First-principles data

Compound & Case & Functional & Remark & Log10 of the net rate per site in s⁻¹, ignoring competing reactions (150 °C) & Log10 of the net rate per site in s⁻¹, ignoring competing reactions (250 °C) & Log10 of the net rate per site in s⁻¹, ignoring competing reactions (350 °C) \\
\hline
adsorbate-free amorphous HfO$_2$ & reaction [C6H5N]H* + Hf(NMe2)4 → [C6H5N]Hf(NMe2)3* + HNMe2 (Hf(NMe2)4 = tetrakis(dimethylamido)hafnium) at a full inhibitor layer of aniline (bound by aniline → C6H6N* + H*; 1.7 per nm²), 1.19 nm² cell, gas at 10 Pa & transition-state theory on r2SCAN+rVV10 & not checked against measurements; one patch of a glass that a learned potential made; with estimated vibrations & -11.0 & -8.9 & -8.4 \\
methylated amorphous SiO$_2$ with 2.8 Si-CH$_3$/nm² and 1.4 OH/nm² (model of SiOCH) & reaction O-H* + Ir(MeCp)(chd) → O-Ir(MeCp)(chd·H)* (Ir(MeCp)(chd) = (1,3-cyclohexadiene)(methylcyclopentadienyl)iridium) at a full inhibitor layer of (dimethylamino)trimethylsilane (bound by SiMe3(NMe2) + H* → SiC3H9* + C2H7N; 0.7 per nm²), 1.45 nm² cell, gas at 10 Pa & transition-state theory on optB88-vdW//r2SCAN+rVV10 & not checked against measurements; one patch of a glass that a learned potential made; the product can fall back, so it assumes a further step that takes 1 s; the slab may have a lower form; with estimated vibrations & -14.4 & -13.4 & -13.7 \\
bare TiN(100) & reaction [C5H7O2]* + RuCpEt(CO)2 → Et* + [C5H7O2]Ru(C5H5)(CO)2* (RuCpEt(CO)2 = dicarbonyl(cyclopentadienyl)(ethyl)ruthenium) at a full inhibitor layer of acetylacetone (enol) (bound by Hacac → C5H7O2* + ½ H2; 3.4 per nm²), 1.78 nm² cell, gas at 10 Pa & transition-state theory on rev-vdW-DF2//r2SCAN+rVV10 & not checked against measurements; from a constrained structure, not a true saddle; its electronic state is in doubt; the final products' energy is unknown; with estimated vibrations & -56.0 & -45.7 & -38.6 \\